DFT results

1. α-cristobalite SiO2(101) slab with 4.9 single Si–OH groups per square nanometer of surface, reaction O-Sn(iPr)(NMe2)2* + H2O → O-Sn(iPr)(NMe2)(OH)* + HNMe2 (co-reactant's ligand exchange; following O-H* + Sn(iPr)(NMe2)3 → O-Sn(iPr)(NMe2)2* + HNMe2; the grafted Sn is bonded to one O of the surface), 1.63 nm² cell: HSE06-D3(BJ)//r²SCAN+rVV10 with a ωB97M-V cluster correction (remark: r2SCAN+rVV10 missed its lab check on barriers) ΔE‡ relative to the adsorbed reactants 0.23 eV, E(TS) − E(separated reactants) -0.43 eV, transition-state energy relative to the adsorbed products 0.27 eV, effective barrier with desorption included (largest climb from any state to a later one along the reaction path) 0.58 eV